Computed values

Compound  Symmetry  Case  Method  Remark  Result
pristine Al(111)  -  ordered monolayer of the carboxylic acid C7H6O2 (R-COOH → RCOO* + ½ H2, R = phenyl), coverage 4.15 molecules nm⁻², 2 per surface cell  r²SCAN+rVV10 on rev-vdW-DF2 geometries  this kind of calculation missed its lab check; such changes were mostly too negative; a thicker slab binds a little more weakly  Φ_coated − Φ_uncoated -1.74 eV
SiO2  P3121, trigonal  (01-11) cleavage, α-quartz form, split where the interplanar distance is 0.94 Å, O atoms topmost on each fracture face  HSE06 on r²SCAN geometries  not checked against measurements; the slab may have begun to change phase, so it may depend on the thickness; the clean faces are a reconstruction, which may need heat to form; may depend on the slab's thickness; the indices depend on the axes' setting, which may be turned 180° about c from the usual one  relaxed work of separation W_sep in the 1×1 surface cell (both surfaces combined) 2.26 J/m²
Cd-doped AlSb (F-43m, 5.4×10²⁰ cm⁻³, 3.12% of Al sites substituted)  -  non-SOC calculation, ordered array of charge-neutral dopants, undoped r2SCAN+rVV10 cell parameters  HSE06 on r²SCAN geometries  not checked against measurements  number of delocalised holes introduced per dopant 1; computed EC − EV of the undoped host 1.739 eV
amorphous In-Ga-Zn-O (In:Ga:Zn = 5:1:3)  -  In atom (bonded to 5 O; 3.66 Å from the defect) at interstitial H (charge -1; as H on metal; nearest metals In at 1.8 Å, In at 1.9 Å, Zn at 2.7 Å, Zn at 3.4 Å and In at 3.4 Å)  LAK on r²SCAN geometries  such values missed their lab check, which had only other elements; a learned potential made the glass; usually not the lowest form at this charge; includes a lasting rearrangement of the glass  C_Q (e²qQ/h) of ¹¹⁵In -184 MHz
alpha-BeO  -  Pb_Be  hybrid DFT (HSE06)  not converged with the cell's size; spin-orbit coupling matters here, and is left out; the host's gap may be too narrow  transition level (-2/-4) above Ev 8.68 eV; transition level (-2/-4) below Ec 0.88 eV
BN  P63mc, hexagonal  wurtzite-type, sheared along [-12-10] on (10-10) with the remaining stresses relaxed to zero  DFT-PBEsol  not checked against measurements  engineering shear strain γ at the ideal shear strength 26.2 %
bare Rh(111) surface  -  gain peak (mostly the symmetric N-H stretch of NH2 bonded to two Rh) in the infrared difference spectrum (after less before, reacting groups only, field normal to the surface, 20 cm-1 line width) of the step N2H4 → NH2* + NH2* (N2H4 dissociates at its N-N bond), supercell cross-section 1.0 nm²  r²SCAN+rVV10  such values missed their lab check in r2SCAN+rVV10; the product may have lower forms  harmonic frequency 3399 1/cm
Si–O bond cleavage of Si(OH)3–OSi(CH3)3 by HF in aqueous solution (cluster model of a silylated oxide or low-k dielectric film)  -  3 additional explicit water molecules, 1 M etchant, associative mechanism  ωB97M-V/C-PCM//B3LYP-D4  this method missed its lab check; the change with temperature is unreliable  log10 of the pseudo-first-order Eyring rate constant per bond in s⁻¹ at 80 °C and 1 mol/L etchant -0.8